First-principles data

Calculations on a (110) slab of cubic intermetallic LiZrRhSn (F-43m) (d_slab = 9.0 Å) with r2SCAN yield a surface energy per unit area of 1.62 J/m^2.
Calculations on a (110) slab of cubic tantalum osmium antimonide TaOsSb (F-43m) (d_slab = 8.7 Å) with PBEsol yield a surface energy per unit area of 2.17 J/m^2.
Calculations on a (11-20) slab of rhombohedral copper aluminum selenide CuAlSe2 (R3m) (d_slab = 7.9 Å) with MACE-MPA-0 (machine-learned potential) yield a surface energy per unit area of 0.23 J/m^2.
Calculations on a (100) slab of orthorhombic ordered CdS0.4Te0.6 (Imm2) (d_slab = 6.6 Å) with r2SCAN+SOC (remark: doubtful: it includes the strain energy of another functional's geometry) yield a surface energy per unit area of 0.33 J/m^2.
With r2SCAN+SOC, we obtain for the (010) surface of La3PSe2 (C2/m) (12.7 Å film) (remark: doubtful: it includes the strain energy of another functional's geometry) a surface energy per unit area of 1.26 J/m^2.
Calculations on a (100) slab of tetragonal vanadium niobium oxide VNbO4 (P-42_1m) (d_slab = 9.4 Å) with PET-OMat-S (machine-learned potential) yield a surface energy per unit area of 0.90 J/m^2.
Calculations on the (010) surface of Pb4SSe3 (C2/m) (8.6 Å film) with PET-MAD-S 1.6 (machine-learned potential) yield a surface energy per unit area of 0.28 J/m^2.
Calculations on the (100) surface of Ag2GaBO4 (I-4) (9.7 Å film) with MACE-MPA-0 (machine-learned potential) yield a surface energy per unit area of 0.83 J/m^2.
Calculations on the (010) surface of CuI2Br (P21/m) (11.9 Å film) with PBEsol yield a surface energy per unit area of 0.37 J/m^2.
Calculations on a (110) slab of tetragonal intermetallic Nb3Ag2 (I4/mmm) (d_slab = 9.5 Å) with vdW-DF3-opt1 (remark: doubtful: it includes the strain energy of another functional's geometry) yield a surface energy per unit area of 1.92 J/m^2.
Calculations on the (100) surface of La2Ir2Cu (Immm) (6.4 Å film) with r2SCAN yield a surface energy per unit area of 1.21 J/m^2.
With r2SCAN, we obtain for the (11-20) surface of YbZnSn (P63mc) (9.2 Å film) a surface energy per unit area of 1.07 J/m^2.
Calculations on the (10-10) surface of Ti6ZnAs2 (P-62m) (17.8 Å film) with LDA (remark: doubtful: it includes the strain energy of another functional's geometry) yield a surface energy per unit area of 2.19 J/m^2.
Calculations on a (001) slab of tetragonal RuGeSi (P4/nmm) (d_slab = 10.7 Å) with rev-vdW-DF2 (remark: doubtful: it includes the strain energy of another functional's geometry) yield a surface energy per unit area of 1.16 J/m^2.
With SG4, we obtain for a (311) slab of L12 InPt3 (Pm-3m) (d_slab = 4.8 Å) (remark: doubtful: it includes the strain energy of another functional's geometry) a surface energy per unit area of 1.90 J/m^2.
Calculations on a (010) slab of orthorhombic cesium gold phosphide CsAu2P (Cmcm) (d_slab = 21.6 Å) with r2SCAN yield a surface energy per unit area of 0.18 J/m^2.
With PBEsol, we obtain for the (100) surface of InB4Sb5 (Imm2) (3.7 Å film) a surface energy per unit area of 0.72 J/m^2.
Calculations on the (100) surface of YNi4Sb2 (P42/mnm) (11.1 Å film) with HSE06 (remark: doubtful: it includes the strain energy of another functional's geometry) yield a surface energy per unit area of 1.22 J/m^2.
Calculations on the (001) surface of BaMg2Au (Cmcm) (4.2 Å film) with BEEF-vdW (remark: doubtful: it includes the strain energy of another functional's geometry) yield a surface energy per unit area of 0.64 J/m^2.
With LDA, we obtain for a (001) slab of cubic V (Pm-3n) (d_slab = 4.1 Å) (remark: doubtful: it includes the strain energy of another functional's geometry) a surface energy per unit area of 3.03 J/m^2. As measured, V (bcc, Im-3m) has a mean surface energy of 2.5 J/m².
Calculations on the (10-10) surface of HgBi2 (P-3m1) (7.8 Å film) with HSE06 (remark: doubtful: it includes the strain energy of another functional's geometry) yield a surface energy per unit area of 0.37 J/m^2.
With LDA, we obtain for a (110) slab of monoclinic Au (C2/m) (d_slab = 9.9 Å) a surface energy per unit area of 1.41 J/m^2. Measurements on Au (Fm-3m) find a mean surface energy of 1.39 J/m² (polycrystal).
Calculations on a (11-20) slab of rhombohedral Ga3InPAs3 (R3m) (d_slab = 6.1 Å) with SOGGA (remark: doubtful: it includes the strain energy of another functional's geometry) yield a surface energy per unit area of 0.70 J/m^2.
With PBEsol, we obtain for the (110) surface of Fe4CoPd2Ni (P4mm) (5.6 Å film) a surface energy per unit area of 2.33 J/m^2.
With MACE-MPA-0 (machine-learned potential), we obtain for the (001) surface of RbPO3 (P21/c) (12.0 Å film) a surface energy per unit area of 0.25 J/m^2.
With LDA, we obtain for the (110) surface of CsNa2Bi (Fm-3m) (11.5 Å film) (remark: doubtful: the cells may differ in a second way, such as a distortion that only some of them made, so their differences needn't come from the stated change) a surface energy per unit area of 0.22 J/m^2.
Calculations on a (100) slab of beta-PbO2 (P4_2/mnm) (d_slab = 10.0 Å) with PBEsol yield a surface energy per unit area of 0.83 J/m^2.
With PET-MAD-S 1.6 (machine-learned potential), we obtain for a (001) slab of orthorhombic barium tin sulfide BaSnS3 (Pnma) (d_slab = 21.8 Å) a surface energy per unit area of 0.64 J/m^2.
Calculations on a (10-10) slab of hexagonal scandium sulfide Sc2S (P6_3/mmc) (d_slab = 11.9 Å) with HSEsol (remark: doubtful: it includes the strain energy of another functional's geometry) yield a surface energy per unit area of 1.35 J/m^2.
Calculations on a (010) slab of monoclinic intermetallic CuInGa3 (P2_1/m) (d_slab = 5.8 Å) with r2SCAN+SOC yield a surface energy per unit area of 0.66 J/m^2.
Calculations on the (100) surface of Pt2CuZn (I4/mmm) (9.9 Å film) with r2SCAN+SOC (remark: doubtful: it includes the strain energy of another functional's geometry) yield a surface energy per unit area of 1.89 J/m^2.
Calculations on the (100) surface of CsGaSe2 (C2/c) (10.5 Å film) with r2SCAN yield a surface energy per unit area of 0.21 J/m^2.